Calculated properties

## nitrogen monosulfide (NS) (P21/c)
rev-vdW-DF2 results
remark: doubtful: a label or description may not fit the structure that was computed
frequency of the lowest Γ-point optical mode (negative values denote imaginary frequencies): 97.86 1/cm

## ZnCoRhTa (I-4m2), P = 20 GPa
BEEF-vdW results
frequency of the lowest Γ-point optical mode (negative values denote imaginary frequencies): 163.7 1/cm

## In4BiSb3 (P-43m)
r2SCAN results
frequency of the lowest Γ-point optical mode (negative values denote imaginary frequencies): 33.71 1/cm

## Zr2S3Se (C2/m)
PET-MAD-S 1.6+D3(BJ) (machine-learned potential) results
frequency of the lowest Γ-point optical mode (negative values denote imaginary frequencies): 52.88 1/cm

## Sr4SSe3 (Cmmm)
PBEsol results
frequency of the lowest Γ-point optical mode (negative values denote imaginary frequencies): 69.89 1/cm
orientationally averaged electronic relative permittivity εr,∞: 5.264
zero-frequency electronic refractive index (directional average): 2.294

## SrFe2C2 (I4/mmm)
HSE06 results
frequency of the lowest Γ-point optical mode (negative values denote imaginary frequencies): 108.4 1/cm

## Zr3S4Te2 (P3m1), -2% biaxial strain in the (0001) plane
rVV10 results
frequency of the lowest Γ-point optical mode (negative values denote imaginary frequencies): 20.66 1/cm

## GaScBaTe4 (P-42m), with the lattice vectors of BaAlGaTe4
r2SCAN results
frequency of the lowest Γ-point optical mode (negative values denote imaginary frequencies): 25.76 1/cm
orientationally averaged electronic relative permittivity εr,∞: 6.864
zero-frequency electronic refractive index (directional average): 2.620
signed birefringence (nε − nω): 0.268

## AuMgRbSe2 (Cmme)
PET-OMAD-S (machine-learned potential) results
frequency of the lowest Γ-point optical mode (negative values denote imaginary frequencies): 29.16 1/cm

## SnAg2MgS4 (I-42m)
PBEsol results
frequency of the lowest Γ-point optical mode (negative values denote imaginary frequencies): 43.72 1/cm

## Sn2NiOsNb2 (I-42d)
PET-OMat-S (machine-learned potential) results
frequency of the lowest Γ-point optical mode (negative values denote imaginary frequencies): 85.50 1/cm

## Ta3Tl (P4/mmm), at 4.5 GPa
PET-OMat-S (machine-learned potential) results
frequency of the lowest Γ-point optical mode (negative values denote imaginary frequencies): 112.8 1/cm